Q: What does RPBE+D4 give for Ag at the coincidence interface of Mo(110) with two sheets of graphene (one solute atom per 1.12 nm², matched at 16:22 surface cells, rotated by 6.2°, graphene strained by -0.1% and -2.6%) (remark: not checked against measurements; an idealized interface, with no sites tried inside the graphene; its dispersion energy is unsure; its electronic state is unsure)?
A: The segregation energy from a substitutional site in bulk Mo (negative if bound) (most stable site) is -1.32 eV.

Q: What does r2SCAN meta-GGA give for Ar at the Σ7 (321)[-111] symmetric tilt grain boundary in bcc Mo (substituting for Mo 1.7 Å from the boundary plane, one solute atom per 0.93 nm²) (remark: this method missed its lab check)?
A: The segregation energy from a substitutional site in bulk Mo (negative if bound) is -1.74 eV.